Calculated properties

| Compound | Case | Functional | Remark | Quadrupole coupling C_Q of ¹⁷O [MHz] |
|---|---|---|---|---|
| amorphous InGaZnO4 of low density (4.75 g/cm³) | O atom (bonded to 1 In and 2 Ga; 3.09 Å from the defect) at an O vacancy (charge +2; the missing O was bonded to 1 In and 2 Ga; nearest metals Ga at 1.9 Å, Ga at 2.0 Å, In at 2.4 Å, Ga at 3.3 Å and Ga at 3.5 Å) | HSE06 on r2SCAN geometries | such values missed their lab check; a learned potential made the glass | 6.37 |